When Al4As2NSb (space group I-4) (on the lattice of Ga4NAs2Sb) is calculated with r²SCAN, the mean nearest-neighbour (NN) spacing is 2.186 angstrom and the mean distance between the Al site and its first-shell neighbors is 1.975 angstrom.